crystal & space group & theory & result \\
\hline
SrScZn$_4$ & P6/mmm, hexagonal & r2SCAN meta-GGA & interband imaginary permittivity ε″ at 3 eV 11; interband imaginary permittivity ε″ at 5 eV 5.4 \\
Na$_3$V$_5$O$_{14}$ & P31m, trigonal & r2SCAN shifted to the HSE06 gap & real part of the refractive index at 589 nm with the electric field perpendicular to c 2.17; n$_c$(589 nm) 2.06 \\
BaAg & Cmcm, orthorhombic & r2SCAN meta-GGA & per-atom electron population of the occupied Ba(5p) states 6.0; barium 5p band centre (filled states only, Fermi level at zero) -14.48 eV; per-atom electron population of the occupied Ag(4d) states 9.9; silver 4d band centre (filled states only, Fermi level at zero) -4.95 eV \\
La$_2$PdGa$_3$Al$_4$ & P$\bar{4}$m2, tetragonal & r2SCAN meta-GGA & maximum ρλ over the transport axes 52.9 ×10⁻¹⁶ Ω m² \\
HfPd6Al5 & Immm & r2SCAN meta-GGA & elastic stiffness constant C$_{44}$ 67.4 GPa; elastic stiffness constant C$_{55}$ 29.5 GPa; elastic stiffness constant C$_{66}$ 83.6 GPa \\
NaLiCdF$_4$ & Imma, orthorhombic & HSE06 hybrid DFT & theoretical band gap E$_g$ 6.24 eV \\
TiCoNiGe & F$\bar{4}$3m, cubic & r2SCAN meta-GGA & Ti 3d partial density of states at the Fermi level per eV per Ti atom 0.53; Co 3d partial density of states at the Fermi level per eV per Co atom 0.45; Ni 3d partial density of states at the Fermi level per eV per Ni atom 0.54; Ge 4s partial density of states at the Fermi level per eV per Ge atom 0.012; Ge 4p partial density of states at the Fermi level per eV per Ge atom 0.12 \\
CaV$_2$O$_5$ & Cmcm, orthorhombic & r2SCAN+U & mean V spin magnetic moment including the spin polarization it induces 1 μB \\
RbMnTiS3 & P-1 & r2SCAN shifted to the HSE06 gap & refractive index n (λ → ∞) 2.51; ion-clamped dielectric constant 6.29; real refractive index (589 nm) 2.79; long-wavelength birefringence 0.525; birefringence at 589 nm 1.164; photon energy hν at the 1 per micron onset of direct absorption 1.87 eV \\
Sc2Pt5Au & Pbam & r2SCAN meta-GGA & bare intraband plasma frequency ħω_p 3.46 eV; unscreened plasma energy (minimum over polarisation directions) 3.12 eV; lowest volume plasmon energy E$_p$ 11.48 eV; α$_s$ (opaque sample) 43 %; daylight transmission at 10 nm thickness 8 %; hyperbolic bandwidth 0.00 eV \\
Tl$_2$Ge$_2$Se$_5$ & C2/c, monoclinic & r2SCAN+rVV10 & per-atom electron population of the occupied Se(4p) states 4.4; Se 4p-band center vs. VBM (occupied states) -2.28 eV \\
MnPd$_2$Cu$_2$Au & Pmc2$_1$, orthorhombic & r2SCAN meta-GGA & magnetic moment 0.00 μB per atom \\